Computed values

Task: estimate the HSE06 with spin-orbit coupling where it matters, over all directions result for Hf3O2S4 (C2/m) (carriers: electrons).
Answer: CBM effective mass 0.68 mₑ

Task: estimate the HSE06 with spin-orbit coupling where it matters, over all directions result for Hf₃OS₅ (P2₁/m) (carriers: electrons).
Answer: CBM effective mass 0.78 mₑ

Task: estimate the r²SCAN+rVV10, without spin-orbit coupling, over all directions result for KAgGaAlO₄ (P2₁).
Answer: CBM effective mass 0.42 mₑ

Task: estimate the HSE06 with spin-orbit coupling where it matters result for BeGa2O4 (Pnma) (carriers: electrons).
Answer: CBM effective mass 0.33 mₑ

Q: What does r²SCAN, without spin-orbit coupling, over all directions give for K₂HfSi₃O₉·H₂O (P2₁2₁2₁)?
A: The CBM effective mass is 0.53 mₑ.

Task: estimate the r²SCAN, without spin-orbit coupling, over all directions result for Zr₃GeO₈ (I-42m).
Answer: CBM effective mass 1.52 mₑ

Task: estimate the HSE06 with spin-orbit coupling where it matters, over all directions result for InGaS2 (P63mc).
Answer: CBM effective mass 0.21 mₑ

Q: What does HSE06 with spin-orbit coupling where it matters, over all directions give for Bi₂TiO₅ (Cmc2₁) (carriers: electrons)?
A: The CBM effective mass is 0.56 mₑ.

Task: estimate the HSE06 with spin-orbit coupling where it matters, over all directions result for ZnSnF₆ (Fm-3m).
Answer: CBM effective mass 0.47 mₑ

Task: estimate the r²SCAN, without spin-orbit coupling, over all directions result for SnGe₃O₈ (Immm).
Answer: CBM effective mass 0.25 mₑ

Q: What does r2SCAN give for Zn2BeSe2Br2 (P-421m)?
A: The CBM effective mass is 0.45 mₑ.

Task: estimate the r²SCAN+U, without spin-orbit coupling, over all directions result for KTl₃Cu₄O₄ (C2).
Answer: CBM effective mass 0.45 mₑ

Task: estimate the r²SCAN, without spin-orbit coupling, over all directions result for K2SnSi3O9·H2O (P21/c).
Answer: CBM effective mass 0.50 mₑ

Q: What does r²SCAN, over all directions give for BaCa2MgCd5AsP5 (Cm)?
A: The CBM effective mass is 0.18 mₑ.

Q: What does HSE06 with spin-orbit coupling where it matters, over all directions give for Ag2CdGeTe2Se2 (C2)?
A: The CBM effective mass is 0.11 mₑ.

Q: What does HSE06 with spin-orbit coupling where it matters give for In(OH)3 (R-3) (carriers: electrons)?
A: The CBM effective mass is 0.38 mₑ.